DFT results

r2SCAN run on Cu2SrO2 in I41/amd, biaxially strained by +2% in the (110) plane finished: out-of-plane strain normal to (110) = -2.522 %
PBEsol run on ordered Sc0.6In0.2Al0.2N in I4mm, biaxially strained by +3% in the (110) plane finished: out-of-plane strain normal to (110) = -1.781 %
PBEsol run on barium iron niobate in P4/mmm, biaxially strained by -2% in the (110) plane (remark: not the ground state) finished: out-of-plane strain normal to (110) = 1.248 %
PBE run on ordered ZnS0.5Se0.5 in P-4m2, biaxially strained by +0.75% in the (110) plane finished: out-of-plane strain normal to (110) = -0.861 %
PBEsol run on CuAuHf2Si4 in P-4m2, biaxially strained by -0.8% in the (110) plane finished: out-of-plane strain normal to (110) = 0.461 %
PBE run on titanium orthosilicate in I-4, biaxially strained by +0.5% in the (110) plane finished: out-of-plane strain normal to (110) = -0.738 %
PBEsol run on VNbO4 in P-421m, -1.6% biaxial strain in the (110) plane finished: out-of-plane strain normal to (110) = 0.648 %
PBEsol run on RuTiSr3O7 in I4mm, biaxially strained by -3% in the (110) plane finished: out-of-plane strain normal to (110) = 2.382 %